PBEsol run on monoclinic copper indium antimonide (Cu₂In₂Sb) (C2/m) finished: Debye temperature (elastic) = 168.8 K
PBEsol run on monoclinic In₅P₂As₃ (C2) finished: Debye temperature (elastic) = 256.0 K
r2SCAN run on monoclinic strontium calcium hafnium oxide (Sr₃Ca₃HfO₈) (C2/m) finished: Debye temperature (elastic) = 482.3 K
PET-MAD-S 1.6 (machine-learned potential) run on triclinic Ge₆TeSe₃S₂ (P1) (remark: doubtful: it relaxed to a cell whose proportions differ from the given one's by over 8%) finished: Debye temperature (elastic) = 199.1 K
PET-MAD-S 1.6 (machine-learned potential) run on monoclinic Sr₂KCsSTe₂ (Cm) finished: Debye temperature (elastic) = 132.2 K
PET-OMAD-S (machine-learned potential) run on LaY5As6 (C2/m) finished: Debye temperature (elastic) = 303.2 K
PBEsol run on monoclinic Sr-Y-Au-Zn compound SrYAu₂Zn₂ (C2/m) finished: Debye temperature (elastic) = 182.2 K
PET-OMat-S (machine-learned potential) run on Mg4SnTeSe4 (Cm) finished: Debye temperature (elastic) = 157.8 K
PBEsol run on tetragonal Ta-Nb-Mo compound TaNbMo₂ (P4/mmm) finished: Debye temperature (elastic) = 358.5 K
PBEsol run on rhombohedral Cd₄MgS₃Se₂ (R3m) finished: Debye temperature (elastic) = 213.7 K
PBEsol run on orthorhombic Cs-K-Au compound CsK₂Au₂ (Cmc2₁) finished: Debye temperature (elastic) = 93.30 K
PBEsol run on orthorhombic Pt₂MoSiGe₂ (Pmc2₁) finished: Debye temperature (elastic) = 360.5 K